1. one H atom captured by and sitting in an O vacancy of amorphous InGaZnO₄, site average: r2SCAN + transition-state theory (remark: a learned potential made the glass; not checked against measurements; in r2SCAN it would probably ionise first at some sites) log₁₀ Γ (Γ in s⁻¹), minimum-barrier H hop between metal sites, charge +1, T = 100 °C -11.6, log₁₀ Γ (Γ in s⁻¹), minimum-barrier H hop between metal sites, charge +1, T = 250 °C -4.5, log₁₀ Γ (Γ in s⁻¹), minimum-barrier H hop between metal sites, charge +1, T = 400 °C -0.5